DFT results

BaCdGe in P6$_{3}$/mmc, r2SCAN structure; HSE06 (remark: its Fermi surface is small, so slight doping could change this greatly); Fermi velocity averaged over the Fermi surface 3.95 ×10⁵ m/s
gaseous MoMeCl⁻, sextet, anion of: chloro(methyl)molybdenum; r²SCAN-D4//ωB97X-D3(BJ); electronic energy of the quartet relative to the sextet 0.77 eV
a-Si$_{3}$N$_{4}$ with an areal density of 4.3 per nm² for NH$_{2}$ and 4.3 per nm² for NH, reaction [C2H3O2]* + Hf(OiPr)4 → OiPr* + [C2H3O2]Hf(OiPr)3 (Hf(OiPr)4 = tetraisopropoxohafnium) at a full inhibitor layer of acetic acid (bound by AcOH + NH2* → C2H3O2* + NH3; 4.3 per nm²), less one molecule per cell,, 1.16 nm² cell, gas at 10 Pa; transition-state theory on r²SCAN+rVV10 (remark: not checked against measurements; crowded by its periodic images; from a constrained structure, not a true saddle; its edge-sharing tetrahedra may be unusually reactive; one patch of a glass that a learned potential made; the slab has a lower form; with estimated vibrations); log10 of the pre-exponential factor for the reaction from the adsorbed state in s⁻¹ at 250 °C 13.1; log10 k$_{fwd}$ (k$_{fwd}$ in s⁻¹, adsorbed reactant) at 250 °C -6.6
Mo vacancy on Si-terminated A15 Mo3Si(210), ideal cut, lowest-energy termination; RPBE (remark: the same calculation in r2SCAN missed its lab check on pure metals' adatoms; this ideal face wouldn't be stable in equilibrium); migration barrier along [001] 1.41 eV
wz-AlN with Sc on 25% of all cation sites, ordered into alternate cation layers along c, stress-free, Al36Sc12N48 cell, uniform polarization reversal through the layered hexagonal structure; r²SCAN+rVV10 (remark: not checked against measurements); energy barrier to polarisation reversal, ΔE$_{b}$ 135.3 meV per formula unit; energy of the polarization-reversed state with respect to the starting state, for a fixed dopant arrangement 0.0 meV per formula unit
vapor-phase conversion of WOCl$_{4}$ and Al(CH$_{3}$)$_{3}$ into WO(CH$_{3}$)Cl$_{3}$ and Al(CH$_{3}$)$_{2}$Cl by exchange of ligands; ωB97X-D3(BJ); ΔS$_{TS}$ (298 K, 1 bar, singlet, step 1 of 2, vs. separated reactants) -191.6 J/(mol K); ZPE contribution to ΔH‡ referenced to infinitely separated reactants (singlet channel, step 1 of 2) 8.6 kJ/mol
amorphous multicomponent oxide with In, Ga and Zn cations in a mole ratio of 2:1:2, O atom (bonded to 2 Ga and 1 Zn; 3.21 Å from the defect) at an O vacancy (charge 0; the missing O was bonded to 1 In, 1 Ga and 2 Zn; nearest metals Zn at 1.6 Å, Ga at 1.8 Å, Zn at 1.8 Å, In at 2.9 Å and Zn at 3.4 Å); HSE06 on r²SCAN geometries (remark: such values missed their lab check; a learned potential made the glass); oxygen-17 quadrupolar coupling C_Q 5.83 MHz
a 3-atom Pt cluster on graphene, lowest form found, unreacted with the surface; rev-vdW-DF2 (remark: the same calculation in r2SCAN+rVV10 missed its lab check); cluster binding energy per atom vs. separated adatoms on the surface (positive = bound) 1.26 eV; E_(N−1) + E$_{1}$ − E$_{N}$ (adsorbed clusters and isolated adatom) 2.47 eV; E$_{form}$ per atom (vs. bulk metal) 2.77 eV
amorphous HfO$_{2}$ with 6.7×10¹⁴ F atoms/cm², reaction Hf(CH3)* + F* + CH4(g) → Hf(CH3)2* + HF(g) at a top Hf atom (originally bonded to 5 F and 1 O), 1.19 nm² cell; RPBE//r²SCAN+rVV10 (remark: not checked against measurements; a state may be metastable; one patch of a glass that a learned potential made; the surface is metastable, as it has a lower form); reaction energy for uptake of the ligand 2.77 eV
tmm adsorbed on N-terminated ε-TaN(10-11), tmm: trimethylenemethane; optB88-vdW//rev-vdW-DF2 (remark: the same calculation in rev-vdW-DF2 missed its lab check); E$_{form}$ using CH$_{4}$ gas and H$_{2}$ gas as references 1.78 eV
polar orthorhombic (space group No. 29) HfO$_{2}$ with Al on 6.25% of cation sites, compensating V_O on 1.56% and uncompensated V_O on 1.56% of O sites, stress-free, one quasi-random Hf30Al2O62 cell; r²SCAN+rVV10; ECN of Al 5.1; average first-shell bond length of Al 1.905 Å; ECN of Hf 6.5; average first-shell bond length of Hf 2.124 Å; ECN of O 3.3; average first-shell bond length of O 2.107 Å
ZnInGaO$_{4}$ in R3m, gallium-site bismuth; G0W0 from r²SCAN + r²SCAN relaxation energies (remark: spin-orbit coupling matters here, and is left out; the host's gap may be too narrow; not converged with the cell's size; not checked against measurements); (2+/+) thermodynamic transition level above the valence band edge 1.28 eV; (+/0) thermodynamic transition level above the valence band edge 1.78 eV
aqueous etch step in which HF$_{2}$⁻ breaks the Si-N bond of Si(NH$_{2}$)$_{2}$-NH in silicon nitride modeled as the ring cluster Si(NH$_{2}$)$_{2}$NH(SiH$_{2}$NH)$_{2}$, 3 further explicit waters, etchant at 1 mol/L, associative path; ωB97M-V/SMD//B3LYP-D4 (remark: this method missed its lab check); Gibbs free energy change from the separated reactants to the product complex at 25 °C -64.0 kJ/mol
the gas-phase dissociative ionization e⁻ + NMe2Pr → CH3NCH2CH2CH3 + CH3⁺ + 2 e⁻, parent molecule: N,N-dimethylpropylamine; ωB97M-V//ωB97X-D3(BJ); reaction threshold energy from thermochemistry at 0 K 12.98 eV
gaseous As(vinyl)3, name: trivinylarsine; ωB97X-D3(BJ); Hirshfeld charge q(As) 0.19 e; Hirshfeld charge on each vinyl ligand -0.06 e
model 3 of SiO$_{2}$ on polar 4H-SiC surfaces, Si atom (bonded to 4 O at 1.61 to 1.62 Å; 5.6 Å into the amorphous SiO2 from the interface at the C face (000-1) of 4H-SiC) in a stack; r²SCAN ΔSCF on HSE06 geometries (remark: atoms' shifts narrowly missed their lab check; one small model of the interface; the frozen core made Si's shifts 12% too large in test molecules; includes this model's interface dipole); Si 2p core-electron binding energy shift (ΔCEBE), with the 4H-SiC interior average set to zero 3.06 eV
amorphous SiO2 with 4.1 OH per nm², band of the antisymmetric C-H stretch of CH3 bonded to Si (4 modes per cell) at the reacting site after the step O-H* + O-SiMe2(NMe2)* → (O)2SiMe2* + HNMe2 (earlier: SiMe2(NMe2)2 binds at O-H and loses NMe2 as HNMe2), 1.5 nm² cell; r²SCAN+rVV10 (remark: one small patch, and a learned potential made the glass; the product may have lower forms); average bond length for the stretching mode 1.093 Å; k$_{∥}$ (Cartesian, interatomic, along the bond) 30.4 eV/Å²
isolated neutral F–La diatomic system, lowest electronic state found, classical scattering by the repulsive part of the potential, by centre-of-mass energy; scalar-relativistic CCSD(T) (remark: not checked against measurements; the basis may hold a barely bound electron too tightly); momentum transfer cross-section σ$_{mt}$ at a collision energy of 3000 eV 0.466 Å²
amorphous Ta$_{2}$O$_{5}$ film surface with an areal OH density of 4.7/nm², reaction O-H* + HfCl4 → O-HfCl3* + HCl at a full inhibitor layer of butylphosphonic acid (bound by BuPO3H2 + OH* → PC4H10O3* + H2O; 4.7 per nm²), less one molecule per cell,, 1.27 nm² cell, gas at 10 Pa; transition-state theory on r²SCAN+rVV10 (remark: not checked against measurements; an unconfirmed saddle; one patch of a glass that a learned potential made; the reference layer relaxed to a lower form; the slab has a lower form; with estimated vibrations); log10(net TOF / s⁻¹) at 150 °C, without competing reactions -12.7; log10(net TOF / s⁻¹) at 250 °C, without competing reactions -7.8; log10(net TOF / s⁻¹) at 350 °C, without competing reactions -4.7
GaN(10-10), with one F on each top Ga and one H on each top N, surface N atom (bonded to 4 Ga; 2.5 Å below the surface's top heavy atom; one of 6 alike); PBEsol ΔSCF on r²SCAN+rVV10 geometries (remark: its lab check passed, but had no case like this); N 1s BE (vs. E$_{vac}$, one-point calibration to experiment) 403.99 eV; binding energy offset of the nitrogen 1s photoemission peak from the substrate's own peak 0.16 eV
4H-SiC in P63mc, Al on C's site, on the 2b site with 4 Si neighbours at a mean 1.88 Å; G0W0 from r²SCAN + r²SCAN relaxation energies (remark: a charge may not be stable; an unsure finite-size correction; the host's gap may be too narrow; not converged with the cell's size; not checked against measurements); (5+/4+) thermodynamic transition level above the valence band edge 0.12 eV
CO$_{2}$(a) → CO(a) + O(a) on the Si-terminated (110) face of Mo$_{5}$Si$_{3}$; rev-vdW-DF2 (remark: this method missed its lab check); activation barrier relative to the adsorbed reactant 0.52 eV; E$_{TS}$ relative to the gas-phase reactant -0.10 eV
[AlMe2(OiPr)]2 adsorbed on bare Cu(111), coverage 0.67 per nm², intact; vdW-DF2 (remark: the same calculation in r2SCAN+rVV10 missed its lab check); energy of adsorption, negative when adsorption is favorable -0.72 eV
fourth transition state in the aqueous cleavage of the Si-N bond of Si(OSiH3)(NH2)2-NHSiH3 (a cluster model of silicon oxynitride) by H3PO4, 3 further explicit waters, etchant at 1 mol/L, associative path; at this point: H transfer; ωB97M-V/SMD//B3LYP-D4; Si-N WBO (bond to leaving group) 0.60; charge of the central Si in Knizia's intrinsic atomic orbital scheme 1.74 e; intrinsic atomic orbital (IAO) charge of the departing nitrogen -1.09 e